Simulation summary

1. La2(CN2)3 in C2/m: HSE06 calculated band gap 3.80 eV
2. CsTi2OTe2 in P4/mmm: r2SCAN formation energy -1.69 eV/atom
3. MoTe2O7 in P2_1/c: r2SCAN bulk modulus 29 GPa
4. Ba2Zr2SeS5 in Pmc21: r²SCAN+rVV10 volume 25.4 Å³/atom